DFT results

r2SCAN run on Mo₂IrPt₅ in #38, +1% (001) biaxial strain finished: volume = 15.3 Å³ per atom
r2SCAN run on Pb₈S₃Se₄Te in #123 finished: volume = 29.2 Å³ per atom
r2SCAN run on K2AlF6 in P-3m1, at 20 GPa finished: relative volume change = -22.86 %
r2SCAN run on Sn₃Zn₃SeTe₅ in #10, in the Pb₃Zn₃SeTe₅ lattice finished: average DOS within approximately ±0.4 eV of the Fermi level = 0.226 states/eV per atom